First-principles data

tetragonal Cd2Hf3Ca3C2 [P-4m2, No. 115] (ε_biax = +1.5% in the (001) plane) was studied in r2SCAN, where its lattice constant a equals 4.743 angstrom, its c lattice constant equals 9.593 angstrom, its calculated density equals 6.959 g/cm³, its nearest-neighbor distance averaged over all atoms equals 2.523 angstrom, its smallest first-neighbour distance of carbon equals 2.175 angstrom and its first-shell C bond distance (max.) equals 2.622 angstrom.
Within PBE+U, GdSmNi4B4 [P4/mmm] is found to have a lattice constant a of 3.552 angstrom and a c lattice constant of 9.796 angstrom.
Fe3Co2Ni [Cmmm] was studied in PBE, where its lattice constant a equals 3.927 angstrom, its lattice constant b equals 11.78 angstrom, its c lattice constant equals 2.985 angstrom, its calculated density equals 8.275 g/cm³ and its nearest-neighbor distance averaged over all atoms equals 2.457 angstrom.
Within r2SCAN, rhombohedral Sn2In2AuSb [R3m, No. 160] (ε_biax = -1.2% in the (0001) plane) is found to have a lattice constant a of 4.467 angstrom, a c lattice constant of 28.42 angstrom, a calculated density of 7.968 g/cm³, a nearest-neighbor distance averaged over all atoms of 2.898 angstrom, a smallest first-neighbour distance of tin of 2.783 angstrom and a first-shell Sn bond distance (max.) of 3.267 angstrom.